Calculated properties

| Crystal | Space group | Method | Remark | Result | observed |
|---|---|---|---|---|---|
| SrGaH5 | Pnma | DFT-r2SCAN | - | electronic permittivity 3.67; refractive index 1.92; birefringence 0.066; reflectance below the gap 0.099; electronic polarisability 9.90 Å³ per formula unit; highest polar longitudinal frequency 1933 cm-1 | - |
| Na2TcF6 | P-3m1 | r2SCAN and HSE06 | has imaginary modes | electronic permittivity 2.18; refractive index 1.48; birefringence 0.016; reflectance below the gap 0.037; electronic polarisability 7.75 Å³ per formula unit; highest polar longitudinal frequency 657 cm-1 | - |
| CaSmCuO3Cl | P4/nmm | r2SCAN and HSE06 | - | electronic permittivity 4.15; ionic permittivity 9.93; refractive index 2.04; birefringence 0.188; reflectance below the gap 0.117; electronic polarisability 12.5 Å³ per formula unit | - |
| magnesium acetylide | P42/mnm | DFT-r2SCAN | has imaginary modes | electronic permittivity 3.91; refractive index 1.98; birefringence 0.157; reflectance below the gap 0.108; electronic polarisability 4.49 Å³ per formula unit; highest polar longitudinal frequency 573 cm-1 | - |
| Rb3V5O14 | P31m | DFT-r2SCAN | - | electronic permittivity 4.03; ionic permittivity 13.4; refractive index 2.01; birefringence 0.497; reflectance below the gap 0.112; electronic polarisability 41.8 Å³ per formula unit | - |
| K3FeF6 | Fm-3m | DFT-HSE06 | - | electronic permittivity 1.99; refractive index 1.41; birefringence 0.000; reflectance below the gap 0.029; electronic polarisability 10.1 Å³ per formula unit | K3FeF6 (phase not stated): refractive index = 1.416 (at 589 nm) |
| Y2NiF8 | C2/m | DFT-HSE06 | - | electronic permittivity 2.32; refractive index 1.52; birefringence 0.047; reflectance below the gap 0.043; electronic polarisability 10.4 Å³ per formula unit | - |
| Na2Li(NH2)3 | P42/m | DFT-r2SCAN | - | electronic permittivity 2.67; ionic permittivity 13.0; refractive index 1.63; birefringence 0.020; reflectance below the gap 0.058; electronic polarisability 8.90 Å³ per formula unit | - |
| MgInF5 | C2/c | DFT-HSE06 | - | electronic permittivity 2.05; refractive index 1.43; birefringence 0.015; reflectance below the gap 0.032; electronic polarisability 5.68 Å³ per formula unit | - |
| Zr5Ti7O24 | P2 | DFT-HSE06 | - | electronic permittivity 5.20; refractive index 2.28; birefringence 0.171; reflectance below the gap 0.152; electronic polarisability 54.9 Å³ per formula unit | - |
| Ag2GeO3 | Cmc21 | DFT-r2SCAN | - | electronic permittivity 5.27; ionic permittivity 8.50; refractive index 2.30; birefringence 0.127; reflectance below the gap 0.155; electronic polarisability 12.0 Å³ per formula unit | - |
| Ba2Zr3S8 | C2/m | r2SCAN and r2SCAN+rVV10 | - | electronic permittivity 5.92; ionic permittivity 14.4; refractive index 2.43; birefringence 0.316; reflectance below the gap 0.174; electronic polarisability 52.8 Å³ per formula unit | - |